| crystal | space group | case | method | remark | result |
|---|---|---|---|---|---|
| monoclinic zirconium dioxide | P2₁/c | Ga_Zr–N_O pair, charge +4, at a 3-fold site of O, C1 symmetry, local vibrational mode: the 3rd highest of 3 | r2SCAN | its lab check passed, but had no case like this; the structure may be metastable in r2SCAN; may lie within the host's longitudinal optical band | harmonic ¹⁴N → ¹⁵N isotope shift for the defect N atom -6.0 cm-1 |
| amorphous oxide of Ga and Zn in the atomic ratio 1:1 | - | Ga atom (neighbours O at 1.81, 1.82 and 1.93 Å; H at 1.65 Å; nearest metal Zn at 3.00 Å; 1.65 Å from the defect) at an O vacancy holding two H (charge +2; as one H on metal and a hydroxyl; the missing O was bonded to 1 Ga and 2 Zn; nearest metals Ga at 1.7 Å, Zn at 2.1 Å, Zn at 2.1 Å, Zn at 2.9 Å and Zn at 3.8 Å) | LAK on r2SCAN geometries | such values missed their lab check; a learned potential made the glass | ⁷¹Ga C_Q 14.7 MHz; quadrupolar asymmetry parameter η_Q 0.75 |
| bare, unpassivated (110) GaAs | - | C atom (in C6H18HfN3; bonded to 3 H and N; one of 6 alike) of the adsorbed product of the step Hf(NMe2)4 → Hf(NMe2)3* + NMe2*, adsorbate coverage of 0.74 per nm² | HSE06 ΔSCF on r2SCAN+rVV10 geometries | not checked against measurements; the product may have lower forms | carbon 1s core-electron binding-energy shift relative to C bonded to 3 H and N in gaseous Hf(NMe2)4, averaged over 8 such atoms -0.30 eV |
| ordered In₀.₅Al₀.₅P | P4̄m2 | point defect Crᵢ | HSE06 | a lower state may be missing; a further charge may be stable; a charge may not be stable; this method missed its lab check | max. stable charge state q 2 e |